Simulation summary

Mg2HfTiIr2Zn2 [P-4m2]
functional: r²SCAN
C33: 187.7 GPa
C44: 85.10 GPa
isotropic Poisson ratio (VRH): 0.331
longitudinal wave velocity of the polycrystalline aggregate: 4.604 km/s
transverse wave speed c_T in a polycrystalline solid: 2.317 km/s
elastic-constant Debye temperature T_D: 308.2 K

MgZnCo4S8 [F-43m]
functional: HSE06
mean atomic volume: 16.1 Å³/atom

Pd8Sn2Bi [C2/m]
functional: r²SCAN
calculated energy gap: 0.00 eV

Ga3Al3P4N2 [P3m1], -2.4% biaxial strain in the (11-20) plane
functional: PBE0
calculated energy gap: 1.38 eV